According to LDA, monoclinic Cd$_2$GeSn$_3$Se$_6$ (space group C2/m) (remark: doubtful: it includes the strain energy of another functional's geometry) has a formation energy referenced to the P4/mmm phases of CdSnSe$_2$ and GeSnSe$_2$ of 7.206 meV/atom.
According to vdW-DF-cx, rhombohedral InAl$_4$N$_2$As$_3$ (space group R3m) (remark: doubtful: it includes the strain energy of another functional's geometry) has a ΔE$_f$ of -0.30 eV per atom.
At the AM05 level, rhombohedral Hf$_3$MoW$_2$N$_6$ (space group R32) shows a density of electronic states g(E) within roughly 0.4 eV on either side of the Fermi level of 0.416 states/eV per atom.
At the HSE level, tetragonal CaMgRh$_2$N$_2$ (space group P4/mmm) shows a density of electronic states g(E) within roughly 0.4 eV on either side of the Fermi level of 0.366 states/eV per atom and a highest zone-center phonon frequency of the computed cell of 845.0 1/cm.
At the SevenNet-0 (machine-learned potential) level, orthorhombic Ag$_2$PbS$_3$ (space group Cmc2$_1$) shows a bulk modulus B$_0$ of 49 GPa.
According to PET-OMat-S (machine-learned potential), rhombohedral Ba$_2$AgCuAl$_6$ (space group R$\bar{3}$m) has an elastic constant C$_{44}$ of 23.67 GPa, a Voigt-Reuss-Hill Poisson ratio ν$_{VRH}$ of 0.372, an aggregate compressional wave velocity V$_P$ of 4.075 km s⁻¹, a polycrystalline transverse sound velocity of 1.837 km s⁻¹ and a Debye temperature derived from elastic moduli of 214.2 K.
According to BEEF-vdW, In2Ga2AlAs5 (space group R3m) has a ΔE$_f$ of -0.30 eV per atom.
According to BEEF-vdW, tetragonal Sc$_3$CoIn$_2$ (space group P4/mmm) has an elastic constant C$_{13}$ of 64.24 GPa, an elastic constant C$_{33}$ of 95.14 GPa, an elastic constant C$_{44}$ of 57.84 GPa, a maximum site-projected spin moment of 1.078 Bohr magnetons, a Voigt-Reuss-Hill Poisson ratio ν$_{VRH}$ of 0.270 and an aggregate compressional wave velocity V$_P$ of 4.696 km s⁻¹.
At the r2SCAN+D3(BJ)-ATM level, orthorhombic KNbO$_3$ (space group Amm2) (-0.8% biaxial strain parallel to (010)) shows an elastic strain energy of 1.855 meV/atom and an average in-plane stress (σ$_{xx}$ + σ$_{yy}$)/2 (tensile > 0) of -2.899 GPa.
At the rVV10 level, monoclinic InSeF (space group C2/m) shows a V/N of 21.9 Å³ per atom.
At the MACE-MPA-0+D3(BJ) (machine-learned potential) level, monoclinic BaSrTeBr$_2$ (space group P2/m) shows a bulk modulus B$_0$ of 16 GPa.
According to GGA-PBEsol, antiperovskite Ca3SnO (space group Pm-3m) (+2.25% biaxial strain in the (110) plane) (remark: without LO-TO splitting) has a highest optical phonon frequency at Γ of 287 1/cm.
At the DD-RSH-CAM level, trigonal Ag$_2$TeI$_6$ (space group P$\bar{3}$1m) shows a computed energy band gap of 2.54 eV.
According to MACE-MPA-0 (machine-learned potential), rhombohedral CaCu$_4$Bi$_2$ (space group R$\bar{3}$m) has a V/N of 20.1 Å³ per atom.
At the WC level, NbCoPtSi2 (space group I-4m2) (remark: doubtful: it includes the strain energy of another functional's geometry) shows a ΔE$_f$ of -0.53 eV per atom.
According to HISS, orthorhombic Ta$_5$Rh (space group Cmmm) has a density of electronic states g(E) within roughly 0.2 eV on either side of the Fermi level of 0.575 states/eV per atom.